First-principles data

1. single Sb_Si defect 6.1 Å beneath the Si-terminated CoSi2(111) surface: rev-vdW-DF2 Sb z-coordinate relative to the top atoms of the clean slab (positive towards vacuum) -6.00 Å, Sb displacement from the ideal lattice site 0.09 Å, nearest-neighbor Sb–Co distance 2.41 Å, nearest-neighbor Sb–Si distance 2.76 Å, QTAIM charge of Sb 0.35 e, maximum host-atom displacement 0.21 Å
2. the gas-phase reaction Ag(iPr-fmd) → Ag + iPr-fmd, iPr-fmd: N,N'-diisopropylformamidinato: PBE0-D3(BJ) d(Ag-N) to the leaving ligand in the reactant 2.267 Å, Σ(Wiberg-Mayer bond orders) to the leaving ligand 0.63, Σq_Bader over the atoms of the leaving ligand, reactant state -0.56 e, De (frozen fragment geometries) 200 kJ mol⁻¹